Simulation summary

| Compound | System | Functional | Remark | Local s spin magnetization inside the PAW sphere [electrons] | Spin-up minus spin-down p occupancy of the atom's PAW sphere [electrons] | d component of the site-projected spin magnetisation (PAW sphere) [electrons] |
|---|---|---|---|---|---|---|
| amorphous-phase InGaZnO4 | Zn atom (neighbours O at 1.89, 1.93, 2.02 and 2.20 Å; H at 1.75 Å; nearest metal Ga at 2.96 Å; 1.75 Å from the defect) at interstitial H (charge 0; as H on metal; nearest metals Zn at 1.8 Å, Zn at 2.3 Å, In at 3.2 Å, Ga at 3.2 Å and In at 3.3 Å) | LAK on r2SCAN geometries | a learned potential made the glass; the structure isn't a minimum in HSE06; this form is never the stable one in HSE06 | -0.016 | 0.014 | 0.094 |